Within r2SCAN+U, Cr3FeMn2O8 (R-3m) (at a temperature of 300 K) is found to have a median heat-carrier MFP of 150 nm, a median speed of heat-carrying phonons of 3.6 km/s and a τ_median of heat-conducting phonons of 38 ps.